Calculated properties

gas-phase reaction BH2(OEt) → BH2(OH) + C2H4; ωB97M(2)//PBE0-D3(BJ) (remark: not checked against measurements); molar enthalpy of reaction, Δ_rH_m, at 298 K 65.6 kJ mol⁻¹
gas-phase reaction MoO2Br2 + cyclo[NHSiH2NHSiH2] → MoO(cyclo[NSiH2NHSiH2])(OH)Br2, second reactant: a molecular model of a silazane ring of two Si; surface modeled: silicon nitride; PBE0-D3(BJ)//ωB97X-D3(BJ) (remark: not checked against measurements; a structure keeps a stray imaginary mode); H(products) − H(reactants) at 298 K -10.4 kJ mol⁻¹
Si(CH3)4 + SiH2Cl2 → SiCl(CH3)3 + SiH2ClCH3 (gas-phase ligand exchange); ωB97M-V//ωB97X-D3(BJ) (remark: not checked against measurements); H(products) − H(reactants) at 298 K -26.9 kJ mol⁻¹; ΔG_r at 1 bar and 100 °C -33.7 kJ mol⁻¹; ΔG_r at 1 bar and 200 °C -35.5 kJ mol⁻¹; ΔG_r at 1 bar and 300 °C -37.3 kJ mol⁻¹; ΔG_r at 1 bar and 400 °C -39.1 kJ mol⁻¹
gas-phase reaction Ru(MeCp)2 → Ru(cyclo[C(CH2)CHCHCHCH])(MeCp) + H; PBE0-D3(BJ) (remark: not checked against measurements); 298 K enthalpy of reaction 370.4 kJ mol⁻¹; entropy change on reaction at a temperature of 298 K and a pressure of 1 bar 117 J/(mol K)